* zincblende gallium antimonide, Ga-site Sc: r²SCAN+rVV10 nearest-neighbour Sc–Sb distance, charge state 0 2.77 Å, off-centre displacement of the Sc atom at charge 0 0.21 Å